compound, case, functional, remark, ¹⁷O quadrupole coupling C_Q (eQV_zz/h) [MHz]
low-density a-InGaZnO₄ (ρ = 4.75 g/cm³), "O atom (bonded to 3 In and 1 Zn; 2.71 Å from the defect) at an O vacancy (charge 0; the missing O was bonded to 3 In; nearest metals In at 1.8 Å, In at 1.9 Å, In at 2.3 Å, Ga at 3.2 Å and Zn at 3.6 Å)", HSE06 on r2SCAN geometries, "such values missed their lab check; a learned potential made the glass; the sign means little, as η is near 1", 2.10